Calculated properties

| Crystal | Functional | Remark | ΔE<sub>seg</sub> (reference: most stable solute site in bulk Ag, negative = segregation favored) [eV] |
|---|---|---|---|
| grain boundary diffusion of H along the Σ5 (310)[001] symmetric tilt grain boundary in fcc Ag | RPBE | the same calculation in r2SCAN missed its lab check | -0.19 |